DFT results

## cubic diamond (carbon), substitutional oxygen, Cs configuration, almost C2v, q = -1
PBEsol at r²SCAN's lattice results
mean distance from O to 2 C neighbours (for the defect's O): 1.411 Å